Calculated properties

Formula	Space group	System	Theory	Theoretical E$_{gap}$ [eV]
Cs$_2$Ta$_2$Se$_3$S$_3$	P3m1, #156	2/2 SL	PBE0	1.56